Calculated properties

1. CsRb2LaF6 in C2/m: PBEsol volume 23.9 Å³/atom
2. Hf2PtSe4Te2 in Cm: rev-vdW-DF2 volume 25.3 Å³/atom
3. Ta4N3 in Fmmm: PET-OMat-S (machine-learned potential) volume 12.0 Å³/atom
4. SbTeCl in P3m1: rVV10 volume 31.8 Å³/atom
5. Ca2NiCu in R3m: r2SCAN volume 25.7 Å³/atom
6. Zr2TiS6 in C2/m: HSE06+D3 volume 22.0 Å³/atom
7. CoPd2PtNi8B4 in Cm: r2SCAN volume 10.1 Å³/atom
8. Pb4SSe3 in C2/m: PBEsol volume 27.7 Å³/atom
9. ScTiCo4Ga6 in Amm2: vdW-DF-cx volume 14.2 Å³/atom
10. MgZr3Ir2NiAlGa in Pm: r2SCAN volume 17.2 Å³/atom
11. MnNi4Si5Ge in Cm: r2SCAN volume 13.6 Å³/atom
12. HfZr2Pt2Se10 in C2/m: HSE06+D3 volume 24.5 Å³/atom